Calculated properties

formula & space group & theory & average distance from the In site to its 6 nearest neighbors [Å] \\
\hline
ScInSe₃ & P2₁/m, monoclinic & PBEsol & 2.806 \\
In₃Bi₆SbAs₂ & C2/m, monoclinic & r2SCAN & 3.150 \\